Computed values

RuIrO4 (Cmmm), neutral O vacancy (next to 2 Ir and 1 Ru), 24-atom cell, from the pure elements by DFT (PBEsol) -> E_f 3.67 eV
SrCaGaSi (Amm2), neutral Si-on-Ga antisite, 28-atom cell, from the pure elements by PET-OMAD-S (machine-learned potential) -> E_f -0.15 eV
H₂CuFe₂As₂O₁₀ (P1̄, No. 2), neutral O vacancy defect (next to 1 As and 1 Fe), 34-atom host supercell, chemical potentials taken from the elemental phases by DFT (PBEsol) (remark: not the ground state; doubtful) -> E_f 2.15 eV
Sn₄Zn₃CaSr₂ (P4̄m2, No. 115), neutral Zn on the Sn site (site 2 of 3), 30-atom host supercell, chemical potentials taken from the elemental phases by MS-B86bl (remark: doubtful: it includes the strain energy of another functional's geometry) -> E_f 0.37 eV
YbNi2Si2 (I4/mmm), neutral Si vacancy, 25-atom cell, from the pure elements by DFT (PBEsol) -> E_f 3.03 eV
NbPt7 (C2/m), neutral Nb-on-Pt antisite (next to 2 Nb and 10 Pt), 32-atom cell, Pt-rich by MACE-MPA-0 (machine-learned potential) -> E_f 1.52 eV
PbTi₂Ba₃O₉ (Amm2, No. 38), neutral Ba vacancy defect (site 2 of 2), 30-atom host supercell, chemical potentials taken from the elemental phases by WC (remark: doubtful: it includes the strain energy of another functional's geometry) -> E_f 9.82 eV
BiPd₄BaP₂ (P4/mmm, No. 123), neutral Pd vacancy defect, 32-atom host supercell, chemical potentials taken from the elemental phases by DFT (r2SCAN) -> E_f 0.96 eV
InCo₄Se₈ (F4̄3m, No. 216), neutral Se vacancy defect (4-fold site), 26-atom host supercell, chemical potentials taken from the elemental phases by r²SCAN+rVV10 -> E_f 1.67 eV
Ba3Ti2InO9 (P-3m1), neutral B interstitial, 30-atom cell, from the pure elements by DFT (PBEsol) -> E_f -2.67 eV
NaAu3ZrTe4 (P-43m), neutral Zr-on-Na antisite, 36-atom cell, from the pure elements by AM05 (remark: doubtful: it includes the strain energy of another functional's geometry) -> E_f 2.85 eV
Pt3Cu (Cmmm), neutral Pt-on-Cu antisite, 32-atom cell, Cu-rich by DFT (r2SCAN) -> E_f 0.92 eV
In2PAs (P3m1), neutral As vacancy, 36-atom cell, from the pure elements by DFT (r2SCAN) (remark: doubtful) -> E_f 2.59 eV
scheelite-type WBaO₄ (I4₁/a, No. 88), neutral interstitial F, 24-atom host supercell, chemical potentials taken from the elemental phases by DFT (PBEsol) -> E_f -0.46 eV
FeTl₂LiF₆ (Fm3̄m, No. 225), neutral interstitial He, 30-atom host supercell, chemical potentials taken from the elemental phases by DFT (r2SCAN) -> E_f 1.16 eV
SrCuTiH6 (F-43m), neutral Cu vacancy, 36-atom cell, from the pure elements by DFT (PBEsol) -> E_f 0.81 eV
SnSc₂MgN₄ (Pmm2, No. 25), neutral N vacancy defect (next to 2 Mg, 2 Sc and 1 Sn), 32-atom host supercell, chemical potentials taken from the elemental phases by MACE-MPA-0 (machine-learned potential) -> E_f 1.39 eV
Al₂CuO₄ spinel, neutral Cu on the Al site, 28-atom host supercell, chemical potentials taken from the elemental phases by N12 (remark: doubtful: it includes the strain energy of another functional's geometry) -> E_f 6.65 eV
Pd₉Nb₂Y (I4/mmm, No. 139), neutral Pd vacancy defect (site 4 of 4), 24-atom host supercell, chemical potentials taken from the elemental phases by MACE-MPA-0 (machine-learned potential) -> E_f 1.75 eV
Al₈NP₇ (P4̄m2, No. 115), neutral native P interstitial, 64-atom host supercell, chemical potentials taken from the elemental phases by optB88-vdW (remark: doubtful: it includes the strain energy of another functional's geometry) -> E_f 3.58 eV
SrPdRuGe2 (I-4m2), neutral Ru vacancy, 25-atom cell, from the pure elements by SCAN (remark: doubtful: it includes the strain energy of another functional's geometry) -> E_f 0.97 eV
In₃NPSb (Cm, No. 8), neutral Sb vacancy defect (site 1 of 2), 36-atom host supercell, chemical potentials taken from the elemental phases by BEEF-vdW (remark: doubtful: it includes the strain energy of another functional's geometry) -> E_f -0.27 eV
Al₈Fe₄La (I4/mmm, No. 139), neutral interstitial O, 26-atom host supercell, chemical potentials taken from the elemental phases by DFT (r2SCAN) -> E_f -2.78 eV
Zn₃HgS₃Se (R3m, No. 160), neutral Hg on the S site (site 3 of 3), 32-atom host supercell, chemical potentials taken from the elemental phases by r²SCAN+rVV10+SOC (remark: doubtful: it includes the strain energy of another functional's geometry) -> E_f 3.02 eV
Ga₅Rh₂ (P1̄, No. 2), neutral Rh vacancy defect, 28-atom cell, Ga-rich growth conditions by WC (remark: doubtful: it includes the strain energy of another functional's geometry) -> E_f 0.38 eV
Ta₄LaO₁₂ (Im3̄m, No. 229), neutral native La interstitial, 34-atom host supercell, chemical potentials taken from the elemental phases by r²SCAN+D3(BJ)-ATM -> E_f -10.72 eV
PdNb₅Ta₂ (I4/mmm, No. 139), neutral Nb on the Pd site, 32-atom host supercell, chemical potentials taken from the elemental phases by PET-OMat-S (machine-learned potential) -> E_f 0.32 eV
ordered Sn₀.₃₇₅Si₀.₁₂₅Ge₀.₅ (Amm2, No. 38), neutral Ge vacancy defect (site 3 of 3), 32-atom host supercell, chemical potentials taken from the elemental phases by DFT (PBEsol) -> E_f 1.40 eV
Cd₂SrGe₂ (I4/mmm, No. 139), neutral Cd on the Ge site, 25-atom host supercell, chemical potentials taken from the elemental phases by PET-OMat-S (machine-learned potential) -> E_f -0.05 eV
RbNaZnS2 (C2/c), neutral S vacancy, 30-atom cell, from the pure elements by PET-OMat-S (machine-learned potential) -> E_f 3.47 eV
HgGeTe (P3m1, No. 156), neutral Hg vacancy defect, 27-atom host supercell, chemical potentials taken from the elemental phases by DFT (PBEsol) -> E_f 0.29 eV
MgGa2SnN4 (Pm), neutral O interstitial, 32-atom cell, from the pure elements by SCAN (remark: doubtful: it includes the strain energy of another functional's geometry) -> E_f 0.47 eV